DFT results

Calculations on an O atom (bonded to 3 Ga; 3.80 Å from the defect) at an O vacancy holding one H (charge -1; as H on metal; the missing O was bonded to 3 Ga; nearest metals Ga at 1.5 Å, Ga at 1.7 Å, Ga at 2.0 Å, Ga at 3.1 Å and Ga at 3.3 Å) in Ga2O3 in the amorphous state with LAK on r2SCAN geometries (remark: such values missed their lab check; a learned potential made the glass; metals trap two of the electrons) yield a ¹⁷O quadrupolar coupling constant C_Q of 5.12 MHz. Calculations on an O atom (bonded to 4 In; 3.94 Å from the defect) at an O vacancy holding two H (charge 0; as two H on metals; the missing O was bonded to 4 In; nearest metals In at 2.1 Å, In at 2.2 Å, In at 2.3 Å, In at 2.4 Å and Ga at 3.2 Å) in a-In–Ga–Zn–O with cation ratio In:Ga:Zn = 4:1:1 with LAK on r2SCAN geometries (remark: such values missed their lab check; a learned potential made the glass) yield a ¹⁷O quadrupolar coupling constant C_Q of 1.60 MHz. With r²SCAN, we obtain for an O atom (neighbours Zn at 2.01 Å (which has 4 O), In at 2.11 Å (5 O), In at 2.11 Å (6 O); 2.48 Å from the defect) at an O vacancy with one H 3.8 Å away (charge -1; as H on metal; the missing O was bonded to 3 In and 1 Zn; the metals nearest to the vacant site are Zn at 1.8 Å, In at 1.8 Å, In at 2.2 Å, Zn at 2.9 Å and In at 3.2 Å) in amorphous In-Zn oxide (In:Zn = 2:1) (remark: such values missed their lab check; a learned potential made the glass; it may ionize in a larger cell; metals trap two of the electrons, and in HSE06 such forms are almost never as stable as charge +1; the sign means little, as η is near 1) a ¹⁷O quadrupolar coupling constant C_Q of -3.82 MHz and an EFG asymmetry parameter η of 0.95. With HSE06 on r2SCAN geometries, we obtain for an O atom (bonded to 2 In and 1 Ga; 3.40 Å from the defect) at interstitial H (charge +1; as a hydroxyl; nearest metals Ga at 2.5 Å, Zn at 2.6 Å, Zn at 2.8 Å, In at 2.9 Å and In at 2.9 Å) in a-In–Ga–Zn–O with cation ratio In:Ga:Zn = 2:3:1 (remark: such values missed their lab check; a learned potential made the glass) a ¹⁷O quadrupolar coupling constant C_Q of 5.88 MHz. With HSE06 on r2SCAN geometries, we obtain for an O atom (bonded to 2 In and 2 Ga; 3.60 Å from the defect) at interstitial H (charge -1; as H on metal; nearest metals In at 1.8 Å, Ga at 2.4 Å, Ga at 2.9 Å, In at 2.9 Å and Zn at 3.0 Å) in a-In–Ga–Zn–O with cation ratio In:Ga:Zn = 3:2:1 (remark: such values missed their lab check; a learned potential made the glass; usually not the lowest form at this charge) a ¹⁷O quadrupolar coupling constant C_Q of -2.33 MHz. With HSE06 on r2SCAN geometries, we obtain for an O atom (bonded to 3 Ga at 1.85 to 1.91 Å) (the higher in coupling of 2 such) in amorphous Ga-Zn-O with Ga:Zn = 5:1 (non-defective cell, melt-quench realization 6) (remark: such values missed their lab check; a learned potential made the glass) a ¹⁷O quadrupolar coupling constant C_Q of 6.60 MHz. Calculations on an O atom (bonded to 1 Ga and 3 Zn; 3.09 Å from the defect) at an O vacancy (charge 0; the missing O was bonded to 1 Ga and 3 Zn; nearest metals Zn at 1.5 Å, Ga at 2.2 Å, Zn at 2.4 Å, Zn at 2.6 Å and Ga at 3.1 Å) in a-In–Ga–Zn–O with cation ratio In:Ga:Zn = 1:3:6 with LAK on r2SCAN geometries (remark: such values missed their lab check; a learned potential made the glass; it may ionize in a larger cell) yield a ¹⁷O quadrupolar coupling constant C_Q of 3.70 MHz. Calculations on an O atom (bonded to 1 In and 2 Ga; 3.36 Å from the defect) at interstitial H (charge -1; as a hydroxyl; nearest metals Ga at 2.5 Å, Ga at 2.6 Å, Ga at 2.8 Å, Ga at 3.0 Å and Ga at 3.2 Å) in amorphous In-Ga-O with In:Ga = 1:5 with LAK on r2SCAN geometries (remark: such values missed their lab check; a learned potential made the glass; metals trap two of the electrons, and in HSE06 such forms are almost never as stable as charge +1; includes a lasting rearrangement of the glass) yield a ¹⁷O quadrupolar coupling constant C_Q of 5.41 MHz.